DFT results

When TmCu4Cd [No. 216] is calculated with DFT-r2SCAN (remark: 4f moments left out), the magnetic moment is 0.00 μB per atom.
When ThGa [No. 141] is calculated with revTPSS, the magnetic moment is 0.00 μB per atom.